First-principles data

Task: estimate the r²SCAN+rVV10 result for a loss peak (mostly the O-H stretch of hydrogen-bonded OH bonded to Si) in the infrared difference spectrum (after less before, reacting groups only, field normal to the surface, 20 cm-1 line width) of the step O-Hf(OMe)3* + H2S → O-Hf(OMe)2(SH)* + MeOH (earlier: Hf(OMe)4 monomer binds at O-H and loses OMe as MeOH) on hydroxylated (101) face of α-cristobalite SiO2 with 4.9 OH nm⁻² present as single silanols (1.6 nm² per periodic cell) (remark: such values missed their lab check in r2SCAN+rVV10; the product may have lower forms).
Answer: harm. freq. 3384 cm^-1